* quartz (SiO2) (#154), Al_{Si}–As_{Si} complex, charge +1, spin 1/2, about C1 symmetry, nucleus: O with 1 Si at 1.68 Å and 1 Al at 1.81 Å, with the most spin: DFT-HSE06 (remark: HSE06, which gave the structure, may spread the hole too far) ¹⁷O hyperfine coupling (Axx + Ayy + Azz)/3 -43.0 MHz, ¹⁷O axial hyperfine parameter b with A∥ = a + 2b -108 MHz, nuclear quadrupole coupling constant of ¹⁷O -11.3 MHz, quadrupolar asymmetry parameter ηQ 0.68, local spin population from Voronoi analysis 0.700 electrons, s-orbital spin population in the atom's PAW sphere 0.010 electrons
* monoclinic HfO2, Mg_{Hf} defect, charge -1, spin 1/2, about C1 symmetry, nucleus: O with 2 Hf at 2.16 to 2.23 Å and 1 Mg at 2.17 Å, with the most spin: DFT-HSE06 (remark: this charge is never the stable one) ¹⁷O hyperfine coupling (Axx + Ayy + Azz)/3 -44.4 MHz, ¹⁷O axial hyperfine parameter b with A∥ = a + 2b -127 MHz, nuclear quadrupole coupling constant of ¹⁷O -15.0 MHz, quadrupolar asymmetry parameter ηQ 0.08, local spin population from Voronoi analysis 0.868 electrons, s-orbital spin population in the atom's PAW sphere 0.012 electrons
* MgO, O_{i} defect, charge +1, spin 1/2, about C2h symmetry, nucleus: O with 6 Mg at 2.09 to 2.17 Å, 2.43 Å from the atom with the most spin, mean of 2 alike: DD-PBE0 on HSE06 geometries ¹⁷O hyperfine coupling (Axx + Ayy + Azz)/3 -6.52 MHz, ¹⁷O axial hyperfine parameter b with A∥ = a + 2b -5.97 MHz, nuclear quadrupole coupling constant of ¹⁷O -0.54 MHz, local spin population from Voronoi analysis 0.033 electrons
* corundum (Al2O3), Mg_{Al}–H_{i} complex, charge -1, spin 1/2, about C3 symmetry, nucleus: O with 3 Al at 1.82 to 1.91 Å and 1 Mg at 1.99 Å, 2.1 Å from the atom with the most spin, mean of 3 alike: DD-PBE0 on HSE06 geometries (remark: this charge is never the stable one) ¹⁷O hyperfine coupling (Axx + Ayy + Azz)/3 -33.7 MHz, ¹⁷O axial hyperfine parameter b with A∥ = a + 2b -8.14 MHz, local spin population from Voronoi analysis 0.043 electrons
* monoclinic Ga2O3, Si_{Ga}–Vac_{Ga} complex, charge -1, spin 1/2, on the Ga site with 4 O at a mean 1.84 Å and the Ga site with 4 O at a mean 1.84 Å, about Cs symmetry, nucleus: O with 3 Ga at 1.84 to 1.95 Å, 2.47 Å from the atom with the most spin: r2SCAN on HSE06 geometries (remark: this charge is never the stable one; in a test radical the isotropic part was over 25% off the all-electron value) ¹⁷O hyperfine coupling (Axx + Ayy + Azz)/3 -9.19 MHz, ¹⁷O axial hyperfine parameter b with A∥ = a + 2b -9.49 MHz
* InGaZnO4 (#10), Zn_{Ga} defect, Ga and Zn ordered in rows, charge +1, spin 1, about Cs symmetry, nucleus: O with 1 Ga at 1.93 Å and 2 Zn at 2.05 to 2.08 Å, with the most spin, mean of 2 alike: r2SCAN on HSE06 geometries (remark: a mean over unlike nuclei or directions; in a test radical the isotropic part was over 25% off the all-electron value) ¹⁷O hyperfine coupling (Axx + Ayy + Azz)/3 3.69 MHz, ¹⁷O axial hyperfine parameter b with A∥ = a + 2b -25.5 MHz